r2SCAN run on cubic Li2AuGa [#216] finished: mean Bader charge (Li) = 0.85 e, mean Bader charge (Au) = -1.62 e, mean Bader charge (Ga) = -0.09 e